DFT results

crystal  system  method  remark  result
bare NiSi(010), in the setting Pnma, whose b is the shortest axis  surface Ni atom (bonded to H and 5 Si, and to Si of the adsorbate; 0.2 Å above the adsorbate-free surface's top heavy atom) beside intact adsorbed SiH3(NiPr2), coverage 0.89 per nm²  r2SCAN+rVV10  the thin slab distorts; the surface is metastable, as it has a lower form  Ni–H bond length 1.60 Å; shortest Ni–Si bond 2.37 Å; d_max(Ni–Si) 2.60 Å; distance from surface Ni to the bonded Si atom of the adsorbate 2.30 Å
bare NiAl(110)  surface Ni atom (bonded to H, 6 Al and 4 Ni; 0.2 Å below the adsorbate-free surface's top heavy atom; one of 2 alike) beside reacted HBr (split into Br (on Al and Ni) and H (on Ni)), coverage 1.08 per nm²  r2SCAN+rVV10  other products may be lower  Ni–H bond length 1.68 Å; shortest Ni–Al bond 2.40 Å; d_max(Ni–Al) 2.52 Å; smallest bonded Ni–Ni distance 2.69 Å; max. Ni-Ni bond distance 2.93 Å